Simulation summary

freestanding (010)-oriented monoclinic HfO2 (P21/c) thin film with a thickness of 6 cation layers, double-sided HCl adsorption, 2 per side per 26 Å² cell; r2SCAN on r2SCAN+rVV10 geometries (remark: not checked against measurements; sensitive to the arrangement of H); magnitude of the vacuum potential step across the slab 0.00 eV
free-standing (110) slab of tetragonal (P42/nmc) ZrO2 with 6 cation layers, hkl in the 3.6 × 3.6 × 5.2 Å cell setting, 3 H2O/26 Å² adsorbed on each face; r2SCAN on r2SCAN+rVV10 geometries (remark: not checked against measurements; some molecules are loosely bound and turn easily; sensitive to the arrangement of H); magnitude of the vacuum potential step across the slab 0.00 eV